First-principles data

| compound | space group | case | functional | remark | electron effective mass [mₑ] |
|---|---|---|---|---|---|
| In2AgPSe2 | I-4m2 | - | r2SCAN | - | 0.05 |
| Sb6S2Te7 | C2/m | - | PBEsol | doubtful: the gap is so narrow that the bands may be inverted | 0.17 |
| Y2MgTe4 | C2/m | - | PBEsol | - | 0.44 |
| IrNaRb2Cl6 | P-3m1 | - | PBEsol | - | 1.24 |
| gamma-PdCl2 | - | nanosheet, 1 layer | rev-vdW-DF2 | - | 0.85 |
| AlAsSiS | P3m1 | - | MS-PBEl | - | 0.61 |
| PbSnAlNaO6 | R3 | - | r2SCAN | - | 0.28 |
| CoCuS2 | P21/m | - | TASK | doubtful | 0.47 |